Computed values

We ran r2SCAN on the (110) facet of cubic BaPbSO6 (F-43m, No. 216) (8.8 Å film) (remark: doubtful: the cell's symmetry or starting geometry may have kept it from a lower structure) and found that its work function Φ is 5.9 eV.
We ran TPSS on a neutral S-on-Se antisite defect (S_Se) (site 1 of 2) in monoclinic SeS (C2, No. 5) (24-atom cell, S-rich) (remark: doubtful: it includes the strain energy of another functional's geometry) and found that its energy of formation is 0.3 eV.
When the (111) surface of Au (Fm-3m) (11.8 Å film) is calculated with PBEsol+D3(BJ) (remark: doubtful: it includes the strain energy of another functional's geometry), the γ_surf is 1.8 J/m². When Au (Fm-3m) is measured, the mean surface energy is 1.41 J/m² (near melting point).
We ran PBE on the (010) facet of monoclinic InGa2Sb3 (Cm, No. 8) (13.5 Å film) and found that its γ_surf is 0.4 J/m².
When the (010) facet of monoclinic LiBO2 (6.6 Å film) is calculated with AM05, the conduction band minimum below the vacuum level is 0.6 eV.
We ran PBE on the (11-20) facet of trigonal CoNiAl (P3m1, No. 156) (3.9 Å film) and found that its magnetic moment per atom is 0.6 Bohr magnetons per atom.
When orthorhombic OsB2 (Pmmn, No. 59) is calculated with PBE (remark: doubtful: it includes the strain energy of another functional's geometry), the formation energy from the elements is -0.2 eV atom⁻¹.
When a 2D form of tetragonal ZnSn3O4 (I4mm, No. 107) (2 layers) is calculated with LDA, the calculated smallest direct gap is 2.009 eV.
When a Sn dopant on a Mg site (Sn_Mg) in rhombohedral Ca2Mg3In (R-3m, No. 166) (1 in 12) is calculated with PBEsol, the electronic DOS in a window of about ±0.4 eV centered on the Fermi energy is 0.581 states/eV per atom.
When a 2D form of LuTlPI is calculated with TPSS (remark: doubtful), the ionization energy is 5.3 eV.
When a substitutional Si atom (Si_C) in cubic C (Fd-3m, No. 227) (1 in 54) is calculated with HSE06@PBE, the calculated widest gap in the density of states around E_F is 4.967 eV and the calculated E_LUMO − E_HOMO is 4.967 eV. In the lab, undoped C (diamond, Fd-3m) shows a band gap of 5.45 eV.
When a 2D form of monoclinic BiSb5Te9 (Cm, No. 8) (1 layer) is calculated with PBE+D3(BJ), the conduction band minimum below the vacuum level is 4.2 eV.